Computed values

gas-phase dissociative ionization e⁻ + NHEt → MeCH=NH⁺ + H + 2 e⁻, parent molecule: ethylaminyl radical
functional: CCSD(T)//ωB97X-D3(BJ)
remark: not checked against measurements
reaction threshold energy from thermochemistry at 0 K: 10.59 eV

dissociative attachment of a free electron to an isolated CrCl molecule producing Cr and Cl⁻
functional: CCSD(T)//ωB97X-D3(BJ)
remark: not checked against measurements
reaction threshold energy from thermochemistry at 0 K: 0.36 eV